Calculated properties

Compound, Space group, Method, Result
NaCeO5As, C2/c, r2SCAN, ⟨V_Bader⟩(Na) 9.8 Å3; ⟨V_Bader⟩(Ce) 16.0 Å3; ⟨V_Bader⟩(As) 7.9 Å3; ⟨V_Bader⟩(O) 17.7 Å3
VSbSe4, C2/m, r²SCAN+rVV10, ⟨V_Bader⟩(V) 10.3 Å3; ⟨V_Bader⟩(Sb) 18.1 Å3; ⟨V_Bader⟩(Se) 29.4 Å3
Sn2AgCa8, C2/m, r2SCAN, ⟨V_Bader⟩(Ca) 19.8 Å3; ⟨V_Bader⟩(Ag) 71.6 Å3; ⟨V_Bader⟩(Sn) 64.1 Å3
SrKP, Pnma, r²SCAN+rVV10, ⟨V_Bader⟩(K) 23.3 Å3; ⟨V_Bader⟩(Sr) 23.8 Å3; ⟨V_Bader⟩(P) 53.4 Å3
Co12Hf2B7, P-6, r2SCAN, ⟨V_Bader⟩(Hf) 11.4 Å3; ⟨V_Bader⟩(Co) 9.8 Å3; ⟨V_Bader⟩(B) 7.9 Å3
CsFeOsO6, P312, r²SCAN+U, ⟨V_Bader⟩(Cs) 36.8 Å3; ⟨V_Bader⟩(Fe) 7.8 Å3; ⟨V_Bader⟩(Os) 9.2 Å3; ⟨V_Bader⟩(O) 15.7 Å3
C12H5N5O2S6, P-1, r²SCAN+rVV10, ⟨V_Bader⟩(C) 9.7 Å3; ⟨V_Bader⟩(H) 5.4 Å3; ⟨V_Bader⟩(O) 15.9 Å3; ⟨V_Bader⟩(N) 14.6 Å3; ⟨V_Bader⟩(S) 22.7 Å3
Ti2AmLiO6, Pmc21, r2SCAN, ⟨V_Bader⟩(Li) 3.5 Å3; ⟨V_Bader⟩(Am) 15.9 Å3; ⟨V_Bader⟩(Ti) 7.0 Å3; ⟨V_Bader⟩(O) 13.0 Å3
Mo5Ta4Hf, P4/mmm, r2SCAN, ⟨V_Bader⟩(Hf) 14.6 Å3; ⟨V_Bader⟩(Ta) 15.6 Å3; ⟨V_Bader⟩(Mo) 18.5 Å3
C9H13NOS2, P21/m, r²SCAN+rVV10, ⟨V_Bader⟩(C) 8.0 Å3; ⟨V_Bader⟩(H) 6.4 Å3; ⟨V_Bader⟩(O) 17.6 Å3; ⟨V_Bader⟩(N) 10.7 Å3; ⟨V_Bader⟩(S) 28.4 Å3
SnPd2Ca6, Immm, r2SCAN, ⟨V_Bader⟩(Ca) 17.7 Å3; ⟨V_Bader⟩(Pd) 40.0 Å3; ⟨V_Bader⟩(Sn) 59.6 Å3
BaB2S4, R-3c, r²SCAN+rVV10, ⟨V_Bader⟩(Ba) 28.2 Å3; ⟨V_Bader⟩(B) 4.4 Å3; ⟨V_Bader⟩(S) 32.2 Å3
Pd3NiTiHf2As4, Pm, r2SCAN, ⟨V_Bader⟩(Hf) 13.5 Å3; ⟨V_Bader⟩(Ti) 10.7 Å3; ⟨V_Bader⟩(Ni) 12.8 Å3; ⟨V_Bader⟩(Pd) 17.8 Å3; ⟨V_Bader⟩(As) 20.5 Å3
Ba2LaMoO6, C2/m, r²SCAN+U, ⟨V_Bader⟩(Ba) 23.6 Å3; ⟨V_Bader⟩(La) 17.6 Å3; ⟨V_Bader⟩(Mo) 9.3 Å3; ⟨V_Bader⟩(O) 14.2 Å3
CsCmO2, P63/mmc, r2SCAN, ⟨V_Bader⟩(Cs) 29.8 Å3; average QTAIM atomic volume of Cm 18.1 Å3; ⟨V_Bader⟩(O) 15.6 Å3
Pt2BaSi2, Fddd, r2SCAN, ⟨V_Bader⟩(Ba) 26.7 Å3; ⟨V_Bader⟩(Pt) 27.8 Å3; ⟨V_Bader⟩(Si) 13.6 Å3
ZnSr2Ge3, P63/mmc, r2SCAN, ⟨V_Bader⟩(Sr) 19.9 Å3; ⟨V_Bader⟩(Zn) 19.7 Å3; ⟨V_Bader⟩(Ge) 29.8 Å3
KNa3Au2Sb2, Pm, r²SCAN+rVV10, ⟨V_Bader⟩(K) 20.8 Å3; ⟨V_Bader⟩(Na) 11.1 Å3; ⟨V_Bader⟩(Au) 34.0 Å3; ⟨V_Bader⟩(Sb) 47.7 Å3
ErCdGa, P-62m, r2SCAN, ⟨V_Bader⟩(Er) 17.7 Å3; ⟨V_Bader⟩(Cd) 22.6 Å3; ⟨V_Bader⟩(Ga) 23.8 Å3
SnRuNiMn, F-43m, r2SCAN, ⟨V_Bader⟩(Mn) 11.1 Å3; ⟨V_Bader⟩(Ni) 13.1 Å3; ⟨V_Bader⟩(Ru) 17.9 Å3; ⟨V_Bader⟩(Sn) 16.1 Å3
SnZnLa2Se5, Cmc21, r²SCAN+rVV10, ⟨V_Bader⟩(La) 22.0 Å3; ⟨V_Bader⟩(Zn) 13.9 Å3; ⟨V_Bader⟩(Sn) 21.5 Å3; ⟨V_Bader⟩(Se) 30.3 Å3
Au9Hf, C2/m, r2SCAN, ⟨V_Bader⟩(Hf) 12.5 Å3; ⟨V_Bader⟩(Au) 18.3 Å3
Ba4RhS, C2/m, r²SCAN+rVV10, ⟨V_Bader⟩(Ba) 47.3 Å3; ⟨V_Bader⟩(Rh) 43.2 Å3; ⟨V_Bader⟩(S) 36.2 Å3
MnYBaS4, P-1, r2SCAN, ⟨V_Bader⟩(Ba) 26.8 Å3; ⟨V_Bader⟩(Y) 14.8 Å3; ⟨V_Bader⟩(Mn) 11.5 Å3; ⟨V_Bader⟩(S) 29.5 Å3